Simulation summary

r²SCAN+rVV10 predicts that a polar o-phase (Pca21) HfO₂ (010) film with 4 layers of metal ions and vacuum on both sides (P ∥ c, 2 × (O → 2 F) per face, 26 Å² cell) (remark: not checked against measurements; it may have no barrier to the lower form; only metastable) has a mean bond length of F bound to 1 cation (at the face with the higher vacuum level) of 1.87 Å, a mean Bader charge of F bound to 1 cation (at the face with the higher vacuum level) of -0.63 e, a mean bond distance from F to its 2 nearest-neighbor cations at the surface where the vacuum level is higher of 2.16 angstrom, an average Bader charge of F bonded to 2 cations at the surface with the higher vacuum level of -0.76 e, a mean bond distance from O to its 4 nearest-neighbor cations at the surface where the vacuum level is higher of 2.17 angstrom and an average Bader charge of O bonded to 4 cations at the surface with the higher vacuum level of -1.33 e.
r²SCAN+rVV10 gives a free-standing ZrO₂ slab (parent phase: monoclinic P21/c, orientation: (011), cation layers: 8) (1 O replaced by 2 F apiece on each surface per 38 Å² cell) (remark: not checked against measurements) an average cation–F bond length for surface F coordinated to 1 cation of 1.91 angstrom, a Bader charge averaged over surface F atoms with 1 cation–F bond of -0.70 e, a ⟨dM–F⟩ for surface μ_2-F of 2.16 angstrom, an average net atomic charge (Bader) of surface fluorine with 2 cation neighbors of -0.76 e, a ⟨dM–O⟩ for surface μ_3-O of 2.11 angstrom and an average net atomic charge (Bader) of surface oxygen with 3 cation neighbors of -1.31 e.
r²SCAN+rVV10 predicts that a substrate-free ultrathin film of anatase-type TiO₂ (parent space group I41/amd, (100) orientation, 8 cation layers) (2×1 cell, with 2 × (O replaced by 2 F) on each face per 72 Å² cell) (remark: not checked against measurements) has an average cation–F bond length for surface F coordinated to 1 cation of 1.75 angstrom, a Bader charge averaged over surface F atoms with 1 cation–F bond of -0.58 e, a ⟨dM–F⟩ for surface μ_2-F of 1.99 angstrom, an average net atomic charge (Bader) of surface fluorine with 2 cation neighbors of -0.71 e, a ⟨dM–O⟩ for surface μ_2-O of 1.83 angstrom and an average net atomic charge (Bader) of surface oxygen with 2 cation neighbors of -1.02 e.
r²SCAN+rVV10 predicts that a polar o-phase (Pca21) Hf₀.₅Zr₀.₅O₂ (101) film with 4 layers of metal ions and vacuum on both sides (polar c axis, alternating Hf/Zr planes, 1 × (F⁻ added to the positive face, O → F on the negative face) per 37 Å² surface cell) (remark: not checked against measurements) has a mean bond length of F bound to 1 cation (at the polarization's positive face) of 1.94 Å, a mean Bader charge of F bound to 1 cation (at the polarization's positive face) of -0.73 e, a mean cation–O bond length for 3-coordinate O on the positively polarized surface of 2.14 angstrom and a mean Bader charge qB of μ_3-O at the surface on the positive side of the polarization of -1.30 e.
r²SCAN+rVV10 predicts that an isolated slab of 6 cation layers cleaved from bulk rutile SnO₂ (P42/mnm) along the (100) plane (2×1 cell, with 1 × (O replaced by 2 F) on each face per 30 Å² cell) (remark: not checked against measurements) has an average cation–F bond length for surface F coordinated to 1 cation of 1.92 angstrom, a Bader charge averaged over surface F atoms with 1 cation–F bond of -0.71 e, a ⟨dM–F⟩ for surface μ_2-F of 2.10 angstrom, an average net atomic charge (Bader) of surface fluorine with 2 cation neighbors of -0.73 e, a ⟨dM–O⟩ for surface μ_2-O of 1.98 angstrom and an average net atomic charge (Bader) of surface oxygen with 2 cation neighbors of -1.13 e.